Computed values

GGA-PBEsol run on Al adatom on Ir(110) finished: distance to the closest Ir atom at the energetically most favorable site = 2.49 Å, perpendicular height over the clean surface's highest atom, in the most favorable site = 1.21 Å, Bader charge at the lowest-energy site = 1.47 e, adatom spin moment magnitude (Hirshfeld) at the preferred adsorption site = 0.00 μ_B
r2SCAN+rVV10 run on a single Co adatom on Ta(110) with Ir in a quarter of its top layer (remark: the added element's arrangement is assumed) finished: distance to the closest Ir atom at the energetically most favorable site = 2.43 Å, perpendicular height over the clean surface's highest atom, in the most favorable site = 1.48 Å, Bader charge at the lowest-energy site = -0.33 e, adatom spin moment magnitude (Hirshfeld) at the preferred adsorption site = 1.88 μ_B
GGA-PBEsol run on single W adatom on one layer of pseudomorphic Ir on Rh(111) (remark: the added element's arrangement is assumed) finished: d_TS(ad–Ir), shortest, lowest-barrier hop = 2.29 Å, z_TS − z_top(clean) for the lowest-barrier hop = 1.74 Å, Bader charge at the saddle point of the lowest-barrier hop = 0.80 e, absolute Hirshfeld spin moment of the adatom at the saddle point of the easiest hop = 0.00 μ_B